Simulation summary

Ti6TaIn5 [Cmmm] | r²SCAN | largest spin moment within a sphere: 0.68 μB | best other order less best altermagnet: -7.7 meV per magnetic atom